We ran r2SCAN+rVV10 on bilayer YCBr (remark: this method failed a lab check: normal stiffness) and found that its perpendicular interlayer spring constant per unit area (k_⊥) is 41.5 GPa/nm.
When bilayer NbFeTe2 is calculated with r2SCAN+rVV10, the perpendicular interlayer spring constant per unit area (k_⊥) is 58.4 GPa/nm, the tangential interface stiffness (K_t) is 11.6 GPa/nm and the vertical gap between the layers' outermost atomic centres is 2.840 Å.
We ran r2SCAN+rVV10 on NaW2O2Br6 in bilayer form (remark: this method failed a lab check: normal stiffness) and found that its perpendicular interlayer spring constant per unit area (k_⊥) is 44.3 GPa/nm.
When bilayer MnSb2F12 is calculated with r2SCAN+rVV10 (remark: this method failed a lab check: normal stiffness), the perpendicular interlayer spring constant per unit area (k_⊥) is 57.4 GPa/nm.